According to DFT (r2SCAN), lithium hexathiohypodiphosphate [P-3m1, no. 164] has an energy above hull of 0.0 meV/atom, a cohesive energy of 3.59 eV/atom and a density of 2.21 g/cm³. At the r2SCAN+U level, Rb2KNpF8 [I-4m2, no. 119] shows a sizes of spin moments (with spin-orbit coupling, Np) of 1.69 μB and a net spin moment (with spin-orbit coupling) of 1.89 μB per formula unit. According to DFT (r2SCAN), Ba2VN3 [Cmcm, no. 63] has an electron density of states mass of 0.80 m_e, an effective density of conduction states at 300 K of 1.8e+19 per cm³, a distance to the next conduction band of 0.70 eV, a hole mass of 4.6 m_e, a hole density of states mass of 6.0 m_e and an effective density of valence states at 300 K of 3.7e+20 per cm³. At the DFT (r2SCAN) level, Y4NSe2S [P2/m, no. 10] shows a colour CIELAB (L*) of 70, a colour CIELAB (a*) of 4, a colour CIELAB (b*) of 36 and a colour CIELAB (C*) of 36. According to r2SCAN+U shifted to the HSE06 gap, MgTiO(BO3) [P21/c] has a refractive index at 589 nm (at 31° from c) of 1.84, a refractive index at 589 nm (at 13° from a) of 1.89 and a refractive index at 589 nm (along b) of 1.89. According to DFT (r2SCAN), ternary skutterudite Rh2Ge3Se3 has a mean Bader charge (Rh) of -0.21 e, a mean Bader charge (Ge) of 0.64 e and a mean Bader charge (Se) of -0.50 e. At the r2SCAN+rVV10 level, Cs2Rb3KH6 [C2/m, no. 12] shows a quadrupole coupling size (K) of 0.858 MHz and a highest NQR line (K) of 0.429 MHz. At the r2SCAN+U+rVV10 level, FrV2Br6 [C2/m] shows a states at Fermi level with spin-orbit coupling of 0.41 per eV per atom.